Calculated properties

crystal  theory  remark  energy change upon incorporation by exchange with a surface atom [eV]
single Mo adatom on the Al_0.75Ge_0.25 top layer of Al(111)  r²SCAN+rVV10  the adatom is metastable, as it's lower once it enters or rearranges the surface; functionals disagree on its spin; the added element's arrangement is assumed  -2.334